Simulation summary

| crystal | space group | system | functional | surface energy per unit area [J/m²] |
|---|---|---|---|---|
| B20 AlPt | P213, cubic | (201) facet | r²SCAN | 1.79 |